Compound  Case  Theory  Remark  Result
amorphous In-Ga-Zn oxide (In:Ga:Zn = 1:2:1)  Ga atom (bonded to 4 O at 1.85 to 1.87 Å), defect-free, quenched sample 4  DFT (r2SCAN)  such values missed their lab check; a learned potential made the glass  ⁷¹Ga quadrupolar coupling constant C_Q 8.0 MHz; electric field gradient asymmetry parameter 0.46
amorphous In-Ga mixed oxide with a molar In-to-Ga ratio of 1:1  Ga atom (bonded to 5 O; 3.18 Å from the defect) at an O vacancy (charge 0; the missing O was bonded to 1 In and 2 Ga; nearest metals Ga at 1.7 Å, Ga at 1.7 Å, In at 2.5 Å, In at 2.9 Å and Ga at 3.2 Å)  LAK on r2SCAN geometries  such values missed their lab check; a learned potential made the glass  ⁷¹Ga quadrupolar coupling constant C_Q 22.9 MHz
amorphous Ga-Zn mixed oxide with a molar Ga-to-Zn ratio of 1:2  Ga atom (with a share of the trapped electrons; neighbours O at 1.86, 1.89 and 1.97 Å; nearest metal Zn at 2.35 Å; 3.22 Å from the defect) at an O vacancy holding one H (charge -1; as H on metal; the missing O was bonded to 2 Ga and 1 Zn; nearest metals Zn at 1.6 Å, Ga at 1.8 Å, Zn at 3.0 Å, Ga at 3.2 Å and Zn at 3.3 Å)  LAK on r2SCAN geometries  such values missed their lab check; a learned potential made the glass; metals trap two of the electrons, and in HSE06 such forms are almost never as stable as charge +1  ⁷¹Ga quadrupolar coupling constant C_Q 25.9 MHz; electric field gradient asymmetry parameter 0.71
low-density a-InGaZnO4 model with ρ = 5.53 g·cm⁻³  Ga atom (bonded to 4 O; 2.87 Å from the defect) at interstitial H (charge +1; as a hydroxyl; nearest metals In at 2.5 Å, Zn at 2.6 Å, In at 2.6 Å, Zn at 2.7 Å and Ga at 2.9 Å)  HSE06 on r2SCAN geometries  such values missed their lab check; a learned potential made the glass; includes a lasting rearrangement of the glass  ⁷¹Ga quadrupolar coupling constant C_Q -26.3 MHz
amorphous indium gallium zinc oxide with an atomic ratio of In:Ga:Zn = 1:3:2  Ga atom (bonded to 4 O; to 5 O without the defect; 2.42 Å from the defect) at an O vacancy holding one H (charge -1; as H on metal; the missing O was bonded to 1 In and 3 Ga; nearest metals Ga at 1.8 Å, Ga at 2.2 Å, In at 2.2 Å, Ga at 2.4 Å and Ga at 3.0 Å)  DFT (r2SCAN)  such values missed their lab check; a learned potential made the glass; metals trap two of the electrons, and in HSE06 such forms are almost never as stable as charge +1; includes a lasting rearrangement of the glass; the sign means little, as η is near 1  ⁷¹Ga quadrupolar coupling constant C_Q 14.0 MHz; electric field gradient asymmetry parameter 0.91
amorphous Ga-Zn oxide (Ga:Zn = 5:1)  Ga atom (bonded to 5 O; 2.44 Å from the defect) at interstitial H (charge -1; as H on metal; nearest metals Ga at 1.6 Å, Ga at 2.4 Å, Ga at 2.9 Å, Ga at 3.0 Å and Zn at 3.1 Å)  DFT (r2SCAN)  such values missed their lab check; a learned potential made the glass; usually not the lowest form at this charge  ⁷¹Ga quadrupolar coupling constant C_Q 18.2 MHz; electric field gradient asymmetry parameter 0.29
Ga2O3 with an amorphous structure  Ga atom (bonded to 5 O; 3.90 Å from the defect) at an O vacancy holding one H (charge -1; as H on metal; the missing O was bonded to 3 Ga; nearest metals Ga at 1.7 Å, Ga at 1.8 Å, Ga at 2.5 Å, Ga at 3.0 Å and Ga at 3.7 Å)  LAK on r2SCAN geometries  such values missed their lab check; a learned potential made the glass; metals trap two of the electrons, and in HSE06 such forms are almost never as stable as charge +1  ⁷¹Ga quadrupolar coupling constant C_Q -11.3 MHz
amorphous Ga-Zn oxide (Ga:Zn = 1:1)  Ga atom (bonded to 4 O; 3.21 Å from the defect) at an O vacancy (charge +2; the missing O was bonded to 1 Ga and 3 Zn; nearest metals Ga at 2.1 Å, Zn at 2.2 Å, Zn at 2.2 Å, Zn at 2.2 Å and Ga at 3.0 Å)  HSE06 on r2SCAN geometries  such values missed their lab check; a learned potential made the glass; includes a lasting rearrangement of the glass; the sign means little, as η is near 1  ⁷¹Ga quadrupolar coupling constant C_Q -17.9 MHz
amorphous In-Ga mixed oxide with a molar In-to-Ga ratio of 2:1  Ga atom (bonded to 4 O; 3.43 Å from the defect) at an O vacancy (charge +2; the missing O was bonded to 2 In and 2 Ga; nearest metals Ga at 2.2 Å, In at 2.6 Å, In at 2.7 Å, Ga at 2.7 Å and Ga at 3.4 Å)  DFT (r2SCAN)  such values missed their lab check; a learned potential made the glass  ⁷¹Ga quadrupolar coupling constant C_Q 13.5 MHz; electric field gradient asymmetry parameter 0.56
amorphous In-Ga oxide (In:Ga = 3:1)  Ga atom (bonded to 4 O; 3.43 Å from the defect) at an O vacancy holding one H (charge +1; as H on metal; the missing O was bonded to 3 In and 1 Ga; nearest metals In at 2.1 Å, In at 2.4 Å, In at 2.5 Å, Ga at 3.2 Å and Ga at 3.4 Å)  DFT (r2SCAN)  such values missed their lab check; a learned potential made the glass; includes a lasting rearrangement of the glass  ⁷¹Ga quadrupolar coupling constant C_Q 15.9 MHz; electric field gradient asymmetry parameter 0.39
amorphous indium gallium zinc oxide with an atomic ratio of In:Ga:Zn = 1:4:1  Ga atom (bonded to 5 O; 2.39 Å from the defect) at an O vacancy holding two H (charge 0; as two H on metals; the missing O was bonded to 3 Ga; nearest metals Ga at 1.8 Å, Ga at 2.0 Å, Ga at 2.4 Å, Ga at 2.8 Å and Zn at 3.2 Å)  DFT (r2SCAN)  such values missed their lab check; a learned potential made the glass  ⁷¹Ga quadrupolar coupling constant C_Q 20.6 MHz; electric field gradient asymmetry parameter 0.72
amorphous indium gallium zinc oxide with an atomic ratio of In:Ga:Zn = 1:3:6  Ga atom (bonded to 5 O; 3.16 Å from the defect) at interstitial H (charge -1; as a hydroxyl; nearest metals Ga at 2.4 Å, Zn at 2.5 Å, Zn at 2.6 Å, Zn at 2.7 Å and Ga at 2.9 Å)  DFT (r2SCAN)  such values missed their lab check; a learned potential made the glass; metals trap two of the electrons, and in HSE06 such forms are almost never as stable as charge +1; includes a lasting rearrangement of the glass  ⁷¹Ga quadrupolar coupling constant C_Q 17.1 MHz; electric field gradient asymmetry parameter 0.64
amorphous Ga-Zn mixed oxide with a molar Ga-to-Zn ratio of 1:5  Ga atom (bonded to 4 O; 4.00 Å from the defect) at an O vacancy holding one H (charge +1; as H on metal; the missing O was bonded to 1 Ga and 2 Zn; nearest metals Ga at 1.9 Å, Zn at 2.0 Å, Zn at 2.6 Å, Zn at 2.8 Å and Zn at 2.9 Å)  LAK on r2SCAN geometries  such values missed their lab check; a learned potential made the glass; includes a lasting rearrangement of the glass  ⁷¹Ga quadrupolar coupling constant C_Q -19.1 MHz
amorphous In-Ga-Zn oxide (In:Ga:Zn = 5:1:6)  Ga atom (neighbours O at 1.81, 1.82 and 1.84 Å; H at 1.67 Å; nearest metal In at 3.12 Å; 1.66 Å from the defect) at an O vacancy holding two H (charge +2; as one H on metal and a hydroxyl; the missing O was bonded to 2 In and 1 Ga; nearest metals Ga at 1.7 Å, In at 2.1 Å, Zn at 3.2 Å, In at 3.3 Å and Zn at 3.4 Å)  LAK on r2SCAN geometries  such values missed their lab check; a learned potential made the glass  ⁷¹Ga quadrupolar coupling constant C_Q 16.5 MHz; electric field gradient asymmetry parameter 0.65
amorphous In-Ga mixed oxide with a molar In-to-Ga ratio of 1:2  Ga atom (neighbours O at 1.91, 1.92, 1.94, 1.95 and 1.99 Å; nearest metal Ga at 2.92 Å; 2.41 Å from the defect) at interstitial H (charge +1; as a hydroxyl; nearest metals Ga at 2.4 Å, Ga at 2.4 Å, Ga at 2.7 Å, Ga at 2.8 Å and Ga at 3.0 Å)  DFT (r2SCAN)  such values missed their lab check; a learned potential made the glass; includes a lasting rearrangement of the glass  ⁷¹Ga quadrupolar coupling constant C_Q 19.7 MHz; electric field gradient asymmetry parameter 0.25
amorphous In-Ga mixed oxide with a molar In-to-Ga ratio of 1:5  Ga atom (bonded to 5 O; to 4 O without the defect; 2.56 Å from the defect) at an O vacancy holding one H (charge -1; as H on metal; the missing O was bonded to 3 Ga; nearest metals Ga at 1.9 Å, Ga at 2.0 Å, Ga at 2.6 Å, Ga at 3.2 Å and Ga at 3.4 Å)  HSE06 on r2SCAN geometries  such values missed their lab check; a learned potential made the glass; metals trap two of the electrons, and in HSE06 such forms are almost never as stable as charge +1  ⁷¹Ga quadrupolar coupling constant C_Q 11.7 MHz
amorphous indium gallium zinc oxide with an atomic ratio of In:Ga:Zn = 3:1:1  Ga atom (bonded to 4 O; 3.99 Å from the defect) at an O vacancy (charge +2; the missing O was bonded to 1 In and 3 Zn; nearest metals Zn at 2.2 Å, Zn at 2.6 Å, In at 2.7 Å, Zn at 2.7 Å and Zn at 3.3 Å)  DFT (r2SCAN)  such values missed their lab check; a learned potential made the glass  ⁷¹Ga quadrupolar coupling constant C_Q -18.8 MHz; electric field gradient asymmetry parameter 0.75
amorphous indium gallium zinc oxide with an atomic ratio of In:Ga:Zn = 3:1:2  Ga atom (bonded to 4 O; 3.45 Å from the defect) at an O vacancy (charge +2; the missing O was bonded to 2 In and 1 Ga; nearest metals In at 2.3 Å, In at 2.4 Å, Ga at 2.6 Å, Zn at 3.4 Å and Ga at 3.5 Å)  HSE06 on r2SCAN geometries  such values missed their lab check; a learned potential made the glass  ⁷¹Ga quadrupolar coupling constant C_Q -19.1 MHz
amorphous In-Ga-Zn oxide (In:Ga:Zn = 2:1:2)  Ga atom (with a share of the trapped electrons; neighbours O at 1.88, 1.90 and 1.96 Å; nearest metal In at 2.73 Å; 1.24 Å from the defect) at an O vacancy (charge 0; the missing O was bonded to 1 In and 2 Ga; nearest metals Ga at 1.2 Å, In at 1.9 Å, Ga at 2.1 Å, Ga at 3.3 Å and Zn at 3.4 Å)  HSE06 on r2SCAN geometries  such values missed their lab check; a learned potential made the glass; it may ionize in a larger cell  ⁷¹Ga quadrupolar coupling constant C_Q -24.1 MHz; electric field gradient asymmetry parameter 0.70
amorphous In-Ga-Zn oxide (In:Ga:Zn = 2:1:1)  Ga atom (bonded to 4 O at 1.82 to 1.89 Å), defect-free, quenched sample 4  r2SCAN with semicore states  such values missed their lab check; a learned potential made the glass  ⁷¹Ga quadrupolar coupling constant C_Q 9.8 MHz
amorphous In-Ga-Zn oxide (In:Ga:Zn = 5:1:3)  Ga atom (bonded to 4 O; 3.49 Å from the defect) at an O vacancy (charge +2; the missing O was bonded to 1 Ga and 2 Zn; nearest metals Zn at 2.4 Å, Zn at 2.5 Å, Ga at 2.7 Å, In at 2.9 Å and Ga at 3.4 Å)  DFT (r2SCAN)  such values missed their lab check; a learned potential made the glass  ⁷¹Ga quadrupolar coupling constant C_Q 24.8 MHz; electric field gradient asymmetry parameter 0.75
amorphous In-Ga-Zn oxide (In:Ga:Zn = 1:1:2)  Ga atom (bonded to 4 O; 2.56 Å from the defect) at interstitial H (charge -1; as a hydroxyl; nearest metals Zn at 2.3 Å, Zn at 2.4 Å, In at 2.5 Å, Ga at 2.6 Å and Ga at 2.8 Å)  HSE06 on r2SCAN geometries  such values missed their lab check; a learned potential made the glass; it may ionize in a larger cell; metals trap two of the electrons, and in HSE06 such forms are almost never as stable as charge +1  ⁷¹Ga quadrupolar coupling constant C_Q 12.9 MHz
amorphous indium gallium zinc oxide with an atomic ratio of In:Ga:Zn = 4:1:1  Ga atom (bonded to 4 O; 3.93 Å from the defect) at an O vacancy (charge +2; the missing O was bonded to 2 In, 1 Ga and 1 Zn; nearest metals Ga at 2.3 Å, In at 2.3 Å, In at 2.5 Å, Zn at 2.7 Å and In at 3.6 Å)  HSE06 on r2SCAN geometries  such values missed their lab check; a learned potential made the glass; includes a lasting rearrangement of the glass  ⁷¹Ga quadrupolar coupling constant C_Q 27.9 MHz